First-principles data

Formula, Space group, Case, Method, Remark, Phonon thermal conductivity at 300 K with defect-induced force-constant changes but no mass difference [W/m·K]
4H-SiC, P63mc, "Ga on C's site, 4H polytype, hexagonal (h) C site, charge +1, 2 unpaired electrons, no free-carrier scattering, 1e20 defects/cm³, averaged over directions", HSE06 (partly with r²SCAN force constants) + T-matrix and Boltzmann transport, "the same calculation in r2SCAN missed its lab check on dopants that give free carriers; the defect's scattering is probably a little low; leaves out scattering by the defect's spin or reorientation; from a small supercell, whose images affect the defect strongly", 187